| Formula | Space group | System | experimental value | Functional | Remark | Result |
|---|---|---|---|---|---|---|
| molybdomenite (PbSeO$_{3}$) | - | - | formation enthalpy -537.6 kJ/mol (monoclinic, 298 K) | LDA | - | formation enthalpy -1.08 eV/atom |
| MnZn | Pm$\bar{3}$m, no. 221 | Ni substituting for Mn, 25% Ni doping | - | r2SCAN | - | density of states within about 0.4 eV of the Fermi energy 0.508 states/eV per atom; spin polarization near the Fermi level -26.44 %; total magnetic moment per cell 10.29 Bohr magnetons; largest atomic spin magnetic moment 3.546 Bohr magnetons |
| NiCuAl$_{2}$ | P4/mmm, no. 123 | - | - | PBEsol | - | atomic volume 12.3 A^3/atom |
| Ti2CN | R-3m | (10-10) surface, 5.2 Å film | - | PBEsol | - | workfunction 3.99 eV |
| NbRu$_{2}$Al | P4/mmm, no. 123 | - | - | LDA | - | computed band gap 0.00 eV |
| Pt$_{4}$GeSi (100) surface | C2/m, no. 12 | 6.6 Å thick | - | PBEsol | - | workfunction 5.06 eV |
| Sn$_{4}$As$_{3}$ | R$\bar{3}$m, no. 166 | neutral Sn self-interstitial, Sn-rich case, periodic cell with 28 atoms | - | PBEsol | - | E$_{form}$ 2.00 eV |
| wurtzite AlN | P63mc | (10-10) surface, 8.1 Å film | - | LDA | doubtful: it includes the strain energy of another functional's geometry | surface energy per unit area 2.39 J/m² |
| NbRuAl2 | I-4m2 | Ag substituting for Ru, 1 in 8 | - | PBEsol | - | substitution energy 1.51 eV |
| Ti5NbRu6 | I4/mmm | neutral Ti-on-Ru antisite (next to 2 Nb and 6 Ti), 24-atom cell | - | r2SCAN | doubtful | density of states within about 0.4 eV of the Fermi energy 0.433 states/eV per atom |
| TaMoS$_{3}$Se | P3m1, no. 156 | neutral Se antisite on the Mo site, 24-site supercell | - | rev-vdW-DF2 | - | density of states within about 0.4 eV of the Fermi energy 0.488 states/eV per atom |
| Fe$_{2}$CoAl | P4/mmm, no. 123 | - | - | PBEsol | - | computed band gap 0.00 eV |
| NiFe | P-6m2 | (11-20) surface, 7.4 Å film | - | PBEsol | - | net magnetic moment μ 1.70 μB per atom |
| In$_{2}$AlSb$_{2}$As (010) surface | Imm2, no. 44 | 19.9 Å thick | - | PBEsol | - | nearest-neighbor distance averaged over all atoms 2.622 angstrom; slab thickness d between the centres of the outermost atoms 18.09 angstrom; minimum nearest-neighbour distance 2.538 angstrom |
| InGaSb$_{2}$ | Cm, no. 8 | neutral Sb vacancy (next to 4 In and 2 Sb), 32-site supercell, all Δμ = 0 relative to the elemental phases | - | PBEsol | - | E$_{form}$ 0.69 eV |
| NbSSe | P$\bar{3}$m1, no. 164 | - | - | PBE | doubtful | density of states within about 0.4 eV of the Fermi energy 0.675 states/eV per atom |
| KAlF4 | P4/mbm | - | - | PBE0 | - | computed band gap 10.16 eV |
| HgMg$_{3}$S$_{3}$Se (11$\bar{2}$0) surface | P3m1, no. 156 | 6.2 Å thick | - | WC | - | ionization energy 5.70 eV |
| SnGeO4 | Cmmm | (010) surface, 6.6 Å film | - | LDA | - | computed band gap 1.32 eV |
| InGaAlP$_{3}$ | P3m1, no. 156 | - | - | PBE | - | atomic volume 22.6 A^3/atom |
| PdNi$_{5}$ (001) surface | P2/m, no. 10 | 12.2 Å thick | - | r2SCAN | - | workfunction 4.81 eV |
| NiAs-type SnCu (10$\bar{1}$0) surface | P6$_{3}$/mmc, no. 194 | 14.1 Å thick | - | WC | - | density of states within about 0.2 eV of the Fermi energy 0.412 states/eV per atom |
| S-phase MgCuAl$_{2}$ | - | - | - | LDA | - | density of states within about 0.4 eV of the Fermi energy 0.270 states/eV per atom |
| ZrSiC$_{2}$ (11$\bar{2}$0) surface | R3m, no. 160 | 9.9 Å thick | - | PBEsol | - | ionization energy 3.66 eV |